Simulation summary

orthorhombic Cu₂GeS₄Zn (space group No. 40); DFT (LDA) (remark: doubtful: it includes the strain energy of another functional's geometry); E_f -0.53 eV atom⁻¹